DFT results

PBEsol run on Al4NAs2Sb (I-4) (remark: without LO-TO splitting) finished: top zone-centre optical mode = 555 cm⁻¹